Computed values

Pb2CdTe3 in I4/mmm, No. 139 by DFT-LDA (remark: doubtful: it includes the strain energy of another functional's geometry) => ΔE_f -0.3 eV per atom
Zr2TiSnS8 in P-3m1, No. 164 by HSE (remark: doubtful: it includes the strain energy of another functional's geometry) => ΔE_f -1.3 eV per atom
Ir3RuO8 in Immm, No. 71 by DFT-LDA (remark: doubtful: it includes the strain energy of another functional's geometry) => ΔE_f -1.3 eV per atom
SrZnSi in P-6m2, No. 187 by RPA@r²SCAN (remark: doubtful: it includes the strain energy of another functional's geometry) => ΔE_f -0.4 eV per atom
Zr2V2C3N in R-3m, No. 166 by vdW-DF2 => ΔE_f -0.8 eV per atom
HgBe4SSe4 in R3m, No. 160 by r²SCAN => ΔE_f -0.8 eV per atom
Ti2CrRu in Fm-3m, No. 225 by rSCAN => ΔE_f -0.4 eV per atom
Cs4Mg2SnSi in Amm2, No. 38 by GGA-PBEsol => ΔE_f -0.1 eV per atom